Computed values

crystal & space group & case & theory & Seebeck coefficient at 600 K (doping 1e+18 per cm³) [μV/K] & Seebeck coefficient at 600 K (doping 1e+19 per cm³) [μV/K] & Seebeck coefficient at 600 K (doping 1e+20 per cm³) [μV/K] \\
\hline
Ag2SO4 & I-42m, No. 121 & conduction electrons & r²SCAN+SOC & -495 & -299 & -125 \\